First-principles data

crystal & symmetry & case & method & remark & average electron effective mass [m_e] \\
\hline
C18H16Cl2N4O2S2 & P-1, #2 & - & DFT-LDA & doubtful & 3.02 \\
C6H2Br2N2O & P212121, #19 & pressurized to 2 GPa & HSE12s & - & 2.85 \\
Cs2SCl2Br4 & I4/mmm & - & GGA-PBEsol & - & 0.44 \\
NaSc2SbO6 & R3, #146 & in the NaSc2BiO6 lattice & GGA-PBEsol & - & 0.62 \\
Cu2ZnSnO4 & P-1, #2 & ordered variant in P-1 & BLYP & - & 0.45 \\
BaRuO4 & I41/amd, #141 & - & r2SCAN meta-GGA & doubtful & 5.04 \\
CsRb3Gd4S8 & R-3m & - & HSE12 & - & 0.51 \\
C30H20OTe & P-1, #2 & - & HISS+SOC & doubtful & 5.60 \\
AlGaS2Se & Cmc21, #36 & ε_biax = +1.6% in the (010) plane, all other strains zero & rev-vdW-DF2 & - & 0.43 \\
Rb3TlNa2Li2Te4 & Fmm2, #42 & - & HSE06 hybrid DFT & - & 0.51 \\
Tl2NaSbO4 & I-4, #82 & - & GAM & - & 0.70 \\
RuFeP4 & P2/m & - & HSE06 hybrid DFT & - & 0.72 \\
Sn2Ta2O7 & C2/m, #12 & (001) in-plane biaxial strain of +2% & r2SCAN meta-GGA & - & 1.05 \\
C8H8OS2 & P-1, #2 & (001) in-plane biaxial strain of +1.5% & HISS & - & 4.05 \\
Sc3SbIn2F14 & Imm2, #44 & pressurized to 20 GPa & GGA-PBEsol & - & 2.54 \\
Ba2BiCl & R-3m, #166 & - & WC & - & 0.43 \\
InAlP2 & P3m1, #156 & - & AK13 & doubtful & 0.52 \\
Rb2HfClBr5 & I4mm & - & rMGGAC & doubtful & 1.75 \\
K3MgZn2P3O12 & C2 & - & GGA-PBEsol & - & 0.53 \\
K3AsP2 & C2/c & +1.6% uniaxial strain along [100] & HSE06 hybrid DFT & doubtful & 1.43 \\
C10H10Cl2ZnN6O2 & P-1, #2 & in the C10H10Cl2HgN6O2 lattice & r2SCAN+D3(BJ) & doubtful & 5.69 \\
C8H16N2O8S2 & P-1, #2 & pressurized to 4.5 GPa & r2SCAN+D3(BJ) & - & 3.75 \\
ZnAl4As4S & R3m, #160 & - & MS2 & - & 0.35 \\
YScRh2Te2 & P-4m2, #115 & - & GGA-PBEsol & - & 0.22 \\
In4AlP4As & R3m, #160 & - & WC & - & 0.06 \\
AsOF & Cc, #9 & pressurized to 4 GPa & r2SCAN+D3(BJ) & - & 1.00 \\
CaBi2HfO6 & P-6m2, #187 & - & AM05 & - & 0.66 \\
C5H4O3 & P21/c, #14 & pressurized to 6 GPa & HSE06+D3 & - & 2.10 \\
C10H14O4Pt & P-1, #2 & - & r2SCAN+D3(BJ)-ATM+SOC & doubtful & 2.66 \\
monoclinic benzene (C6H6) & P21/c & at 1.5 GPa & DFT-LDA & - & 1.03 \\
BaAlCuS3 & Cmcm & - & GGA-PBEsol & - & 0.30 \\
Hf2Ni2AlAs & I-42d, #122 & +1% strain applied along the [001] axis & HSE06 hybrid DFT & doubtful: the result may have an error that comes from the set-up or the analysis & 0.44 \\